CdMnTe2 (P-3m1)
functional: MACE-MPA-0 (machine-learned potential)
lowest ω_opt(Γ) (< 0 if imaginary): 59.25 cm^-1

ZrTi4N5 (C2/m)
functional: PET-MAD-S 1.6 (machine-learned potential)
lowest ω_opt(Γ) (< 0 if imaginary): 165.3 cm^-1

InGaAl2Sb4 (Cm)
functional: PET-OMat-S (machine-learned potential)
lowest ω_opt(Γ) (< 0 if imaginary): 37.06 cm^-1

HfNbN2 (P-6m2, #187)
functional: PET-OMAD-S (machine-learned potential)
lowest ω_opt(Γ) (< 0 if imaginary): 136.6 cm^-1

Ga5P2As3 (Imm2)
functional: GGA-PBEsol
lowest ω_opt(Γ) (< 0 if imaginary): 61.72 cm^-1

Ni3Au2 (R-3m, #166)
functional: SevenNet-0 (machine-learned potential)
lowest ω_opt(Γ) (< 0 if imaginary): 27.79 cm^-1

Ta2CuAl (Pmmm)
functional: GGA-PBE
lowest ω_opt(Γ) (< 0 if imaginary): 74.56 cm^-1

MoPtNi (Imm2, #44)
functional: PET-OMat-S (machine-learned potential)
lowest ω_opt(Γ) (< 0 if imaginary): 130.0 cm^-1

Ni2Al5 (R-3m)
functional: MACE-MPA-0 (machine-learned potential)
lowest ω_opt(Γ) (< 0 if imaginary): 55.78 cm^-1

Li2ScInO4 (I-4m2, #119)
functional: SevenNet-0 (machine-learned potential)
lowest ω_opt(Γ) (< 0 if imaginary): 135.1 cm^-1

HfTiN2 (P-6m2, #187)
functional: LDA
lowest ω_opt(Γ) (< 0 if imaginary): 197.3 cm^-1

Au2AgSn (P-6m2, #187)
functional: LDA
lowest ω_opt(Γ) (< 0 if imaginary): 82.45 cm^-1

YSc3In2N6 (C2/m, #12)
functional: PET-OMat-S (machine-learned potential)
lowest ω_opt(Γ) (< 0 if imaginary): 123.0 cm^-1

Ba2PbAs2 (Cmc2_1, #36)
functional: GGA-PBEsol
lowest ω_opt(Γ) (< 0 if imaginary): 39.99 cm^-1

YScN2 (P4/mmm, #123)
functional: PET-MAD-S 1.6 (machine-learned potential)
lowest ω_opt(Γ) (< 0 if imaginary): 36.73 cm^-1

TiVWN3 (Amm2, #38)
functional: PET-MAD-S 1.6 (machine-learned potential)
lowest ω_opt(Γ) (< 0 if imaginary): 183.4 cm^-1